First-principles data

Within r2SCAN+rVV10, the reaction Si-O + H2 → Si-H + H-O of one molecule with one Si-O bond in porous organosilicate glass (SiCOH) with two methyl groups to three Si (modelled as Si27C18O45H54) (at one 1.62 Å bond picked for a low transition state, with the attacked Si bonded to 3 O and 1 C, and the leaving O to 2 Si at an angle of 136° to the bond, at the transition state) (remark: the glass is a bond-switching model) is found to have an imaginary wavenumber ν̃‡ with the spectator glass atoms fixed of 893 cm^-1, a distance between the attacked Si and the leaving O of 1.81 Å, a distance from the molecule-derived attacking H to the attacked Si site of 1.71 Å, a r(attacking H···transferred H) of 1.24 Å and an O(leaving)–H(transferred) distance of 1.08 Å.

the removal of OH from gaseous BF(OH) to leave BF was studied in ωB97M-V//ωB97X-D3(BJ) (remark: not checked against measurements), where its bond dissociation energy D_0 equals 3.91 eV.

As on O's site in alpha-Al2O3 (space group R-3c) (charge -1, no free-carrier scattering, 1e20 defects/cm³, averaged over directions) was studied in PBEsol (partly with r2SCAN force constants) + T-matrix and Boltzmann transport (remark: the same calculation in r2SCAN missed its lab check on dopants that give free carriers; the defect's scattering is probably a little low), where its lattice thermal conductivity (LTC) at T = 200 K equals 36.3 W/m-K, its lattice thermal conductivity (LTC) at T = 400 K equals 18.3 W/m-K and its lattice thermal conductivity (LTC) at T = 600 K equals 12.9 W/m-K.

Within PBEsol on r2SCAN geometries, an added Ru atom in a-Cu50Zr50 (relaxation started from the biggest holes in the network, averaged over sites) (remark: not checked against measurements; a learned potential made the glass) is found to have an E_sol vs. bulk Ru of -0.39 eV.

Within ωB97X-D3(BJ), gaseous Zr(CH2SiMe3)Cl3 (name: trichloro(trimethylsilylmethyl)zirconium) is found to have a distance between the central Zr atom and a coordinating C atom of 2.141 Å, a distance between the central Zr atom and a coordinating Cl atom of 2.333 Å, a smallest C–Zr–Cl bond angle of 105 deg, a widest C–Zr–Cl angle of 108 deg, a narrowest Cl–Zr–Cl angle of 111 deg and a ∠(Cl–Zr–Cl)_max of 115 deg.

Within r2SCAN-D4//ωB97X-D3(BJ), the gas-phase ion-pair formation e⁻ + Au(CNMe) → Au⁺ + CNMe⁻ (as loosely held pieces) + e⁻ (CNMe: methyl isocyanide) (remark: not checked against measurements) is found to have a thermochemical threshold Eth(0 K) of 11.05 eV.

Within DFT (r2SCAN), a self-supporting film (orientation (001), thickness 0.35 nm) of orthorhombic Ni2Si (space group Pnma, no. 62) (6-atomic-layer slab, Ni-terminated on both sides, unrelaxed spacing of 0.64 Å to the subsurface Si layer) is found to have a density of states at the Fermi level of 0.517 states/(eV atom).

the decomposition of adsorbed Mo(CO)3 to adsorbed Mo(CO)2 and CO over the Mo/N-terminated (001) surface of β-Mo2N was studied in harmonic transition-state theory on rev-vdW-DF2 (remark: this method missed its lab check on barriers; the saddle has no imaginary mode on a rigid slab), where its decadic logarithm of the forward rate coefficient in s⁻¹ at 200 °C equals 10.1, its decadic logarithm of the forward rate coefficient in s⁻¹ at 300 °C equals 10.6 and its decadic logarithm of the forward rate coefficient in s⁻¹ at 400 °C equals 10.9.